DFT results

Compound, System, Method, Remark, ¹⁷O quadrupole coupling constant (C_Q) [MHz]
amorphous InGaZnO4 (cooled at 3 K/ps), "O atom (bonded to 2 In and 1 Ga; 1.84 Å from the defect) at an O vacancy holding two H (charge +2; as one H on metal and a hydroxyl; the missing O was bonded to 3 Ga; nearest metals Ga at 1.6 Å, Ga at 2.1 Å, Ga at 2.7 Å, Ga at 2.9 Å and In at 3.4 Å)", HSE06 on r²SCAN geometries, such values missed their lab check; a learned potential made the glass; includes a lasting rearrangement of the glass, -5.45